Compound & Symmetry & System & Functional & Strain-induced change in total energy [meV atom⁻¹] & Average in-plane stress (σ$_{xx}$ + σ$_{yy}$)/2 (tensile > 0) [GPa] \\
\hline
CaGaGeH & P3m1 & under biaxial strain of -1% in the (0001) plane & DFT-LDA & 2.010 & -1.996 \\